[r2SCAN meta-GGA] amorphous indium gallium zinc oxide with an atomic ratio of In:Ga:Zn = 1:3:6, Ga atom (with a share of the trapped electrons; neighbours O at 1.84, 1.90 and 1.90 Å; nearest metal Ga at 2.34 Å; 2.94 Å from the defect) at interstitial H (charge -1; as a hydroxyl; nearest metals Ga at 2.4 Å, Zn at 2.5 Å, Zn at 2.6 Å, Zn at 2.7 Å and Ga at 2.9 Å) (remark: a learned potential made the glass; metals trap two of the electrons, and in HSE06 such forms are almost never as stable as charge +1; includes a lasting rearrangement of the glass): excess s-electron population in the atomic sphere over that of the same atom in the absence of the defect = 0.11
[r2SCAN meta-GGA] an interstitial O2 molecule in amorphous In-Ga-Zn oxide (In:Ga:Zn = 1:1:2), charge -2, as a peroxide ion, with O bonded to Zn at 1.96 Å, In at 2.40 Å, and O bonded to Zn at 1.90 Å, Zn at 2.04 Å (remark: a learned potential made the glass): O–O bond distance = 1.495 angstrom, highest defect-mode frequency in the harmonic, fixed-host approximation = 853 1/cm, mean Bader charge on those oxygen atoms = -0.70 e
[ωB97M-V//ωB97X-D3(BJ)] the gas-phase ion-pair formation e⁻ + PFBr2 → PFBr⁺ + Br⁻ + e⁻ (remark: not checked against measurements): thermochemical onset at 0 K = 8.01 eV
[HSE06-D3(BJ)//r2SCAN+rVV10] a-Ta2O5 with a surface OH coverage of 4.7 per nm², bis(ethylcyclopentadienyl)ruthenium adsorbed on a full inhibitor layer of butylphosphonic acid (bound by BuPO3H2 + OH* → PC4H10O3* + H2O; 4.7 per nm²), surface cell area 1.27 nm² (remark: not checked against measurements; one patch of a glass that a learned potential made; the slab has a lower form): molecular ΔE_ads (negative for binding) = -0.69 eV
[PBE0-D3(BJ)] gaseous BMe2(nPr): min. d(B-C) (central atom–ligand) = 1.568 angstrom, maximum B-C distance between the central atom and its ligands = 1.571 angstrom, intrinsic atomic orbital charge on the central B = 0.40 e, q(B) of the central atom from Bader analysis = 2.00 e
[LAK on r2SCAN geometries] amorphous indium gallium zinc oxide with an atomic ratio of In:Ga:Zn = 2:1:1, O atom (bonded to 2 In and 1 Zn; 2.97 Å from the defect) at interstitial H (charge -1; as a hydroxyl; nearest metals Zn at 2.4 Å, Zn at 2.5 Å, In at 2.6 Å, In at 2.8 Å and In at 3.0 Å) (remark: such values missed their lab check; a learned potential made the glass; metals trap two of the electrons, and in HSE06 such forms are almost never as stable as charge +1): ¹⁷O quadrupolar coupling constant C_Q = 4.54 MHz
[ωB97M-V//r2SCAN+rVV10] (110) face of rutile SnO2 without adsorbates, reaction Sn* + CF3COOH(g) → Sn(CF3COO)* + H* (on O) at a top Sn atom (originally bonded to 5 O), 1.29 nm² supercell (remark: not checked against measurements; sensitive to the slab's thickness): ΔE_uptake of the ligand = -3.26 eV
[PBEsol on r2SCAN geometries] Ta-site Si in amorphous Ta75Si25, site-averaged (remark: not checked against measurements; a learned potential made the glass; sites were chosen for an easy hop of the host's atom): energy gained on bringing a Ta vacancy from far away to a neighbouring site = 0.04 eV, vacancy exchange barrier with a neighboring Ta vacancy = 0.34 eV, excess activation energy of vacancy-mediated hopping over Ta's own (hop barrier difference less vacancy binding) = -0.02 eV
[transition-state theory on ωB97M-V//r2SCAN+rVV10] a-HfO2 with a surface OH coverage of 6.7 per nm², tetrakis(ethylmethylamido)hafnium adsorbed on a full inhibitor layer of (dimethylamino)trimethylsilane (bound by SiMe3(NMe2) + H* → SiC3H9* + C2H7N; 2.5 per nm²), less one molecule per cell,, surface cell area 1.19 nm² (remark: not checked against measurements; crowded by its periodic images; one patch of a glass that a learned potential made; with estimated vibrations): molecular desorption activation energy from the local Arrhenius slope at 250 °C = 1.28 eV, log10(k_des/s⁻¹) for molecular desorption at 150 °C = 5.1, log10(k_des/s⁻¹) for molecular desorption at 250 °C = 8.1, log10(k_des/s⁻¹) for molecular desorption at 350 °C = 10.0
[rev-vdW-DF2//r2SCAN+rVV10] AlMe2Cl adsorbed on bare Si(100), with buckled dimers (p(2×2)), coverage 0.85 per nm², reacted: split into AlCH3Cl (on Si) and CH3 (on Si), 1 Al-C bond opened (remark: the same calculation in r2SCAN+rVV10 missed its lab check; counts from the monomer, though the vapour can be largely dimers; other products may be lower): adsorption energy with surface reaction, referenced to the gas-phase molecule (exothermic negative) = -2.54 eV
[rev-vdW-DF2] reaction C2* → 2 C* on Si-terminated C54-TiSi2(111) (remark: this method missed its lab check): reaction barrier measured from the adsorbed reactant = 1.01 eV
[harmonic transition-state theory on optB88-vdW//rev-vdW-DF2] Ti(NH3)Br4(a) → Ti(NH3)Br3(a) + Br(a) on TiN(100)-N/Ti (remark: the same calculation in rev-vdW-DF2 missed its lab check on barriers; a lower minimum than the products' lies just after the saddle): log10 of the reverse rate constant in s⁻¹ at 300 °C, per site at unit coverages = 10.2
[r2SCAN+rVV10] methyl-functionalized amorphous SiO2 (model of SiOCH) with 2.8 Si-CH3/nm² and 1.4 OH/nm², dicarbonyl(methylcyclopentadienyl)(nitrosyl)molybdenum adsorbed, surface cell area 1.45 nm² (remark: not checked against measurements; one patch of a glass that a learned potential made; the slab may have a lower form): molecular ΔE_ads (negative for binding) = -0.83 eV
[r2SCAN meta-GGA] TiN(001)/amorphous HfO2/TiN(001) with an excess of 5.2 O atoms nm⁻², Ti atom (bonded to 5 N at 2.05 to 2.16 Å and 1 Cl at 2.43 Å; bonded to the added Cl; in the electrode's outer plane) at interstitial Cl (2.3 Å into the amorphous HfO2 from the electrode's outer plane) in a stack (remark: one small model of the interface; the stack has a lower, rebuilt form; includes a wider rearrangement of the stack): q_Bader(Ti) in the ground state = 1.99 e
[rev-vdW-DF2] RhCl(CO)* → RhCl* + CO* on Rh(111) (remark: an earlier saddle may be higher): transition-state Rh–O bond length for the bond being broken = 2.75 angstrom, magnitude of the imaginary frequency at the transition state in the rigid-slab approximation = 72 1/cm, net QTAIM charge on the adsorbate in the transition state = -0.48 e, ZPE(TS) − ZPE(reactant state) = -0.03 eV
[r2SCAN meta-GGA] MnP-type SnPd, lattice constants ordered as b < a < c: lattice constant a = 6.132 angstrom, b = 3.925 angstrom, c-axis lattice parameter = 6.466 angstrom [experiment: a = 6.13 Å (oP8, on the paper's own axes)]